Computed values

hydroxylated α-cristobalite SiO2(101) (single silanols, 4.9 OH/nm²), gain peak (mostly the symmetric N-C stretch of CH3 bonded to N) in the infrared difference spectrum (after less before, reacting groups only, field normal to the surface, 20 cm-1 line width) of the step Mg-O-H* + Hf(NMe2)4 → Mg-O-Hf(NMe2)3* + HNMe2 (earlier: MgCp2 binds at O-H and loses Cp as CpH, then H2O replaces the grafted group's Cp with OH, releasing CpH), lateral cell size 1.6 nm² by r2SCAN+rVV10 (remark: such values missed their lab check in r2SCAN+rVV10; other bonds also changed, which the equation doesn't show; the product may have lower forms) -> band position (harmonic approximation) 964 cm-1
hydroxylated monoclinic HfO2(-111), with 2.3 terminal OH and 2.3 bridging OH per nm², band of the bend of OH bonded to Al and Hf (mixed with the Al-C stretch of CH3 bonded to Al and Hf; the lower in wavenumber of 2 such; one mode per cell) at the reacting site after the step O-H* + AlMe3 → O-AlMe2* + CH4, 1.3 nm² cell by PBEsol (remark: such values missed their lab check in r2SCAN+rVV10; the product may have lower forms) -> band position (harmonic approximation) 541 cm-1
a-InGaZnO4 terminated by OH at an areal density of 6.9 nm⁻², band of the rock of CH3 bonded to Al (the lower in wavenumber of 2 such; 2 modes per cell) at the reacting site before the step O-H* + O-AlMe2* → (O)2AlMe* + CH4 (earlier: AlMe3 monomer binds at O-H and loses Me as CH4), lateral cell size 1.2 nm² by rev-vdW-DF2 (remark: such values missed their lab check in r2SCAN+rVV10; one small patch, and a learned potential made the glass) -> intensity-weighted average harmonic wavenumber 584 cm-1
otherwise H-saturated Si(110) surface, band of the O-H stretch of OH bonded to Si (one mode per cell) at the reacting site after the step H2O(g) → OH* + H* (at two bonded surface atoms (bare Si and bare Si)), lateral cell size 1.3 nm² by r2SCAN+rVV10 (remark: the product may have lower forms) -> band position (harmonic approximation) 3747 cm-1, ν_anh (Morse estimate) 3549 cm-1, harmonic frequency of the deuterated isotopologue (D replacing H) 2728 cm-1